* amorphous InGaZnO4 of low density (4.75 g/cm³), O atom (bonded to 1 Ga and 2 Zn; 2.73 Å from the defect) at interstitial H (charge -1; as H on metal; nearest metals Ga at 1.6 Å, In at 2.3 Å, Zn at 2.7 Å, Ga at 3.0 Å and Ga at 3.0 Å): HSE06 on r2SCAN geometries (remark: such values missed their lab check; a learned potential made the glass; usually not the lowest form at this charge; includes a lasting rearrangement of the glass) ¹⁷O C_Q 4.22 MHz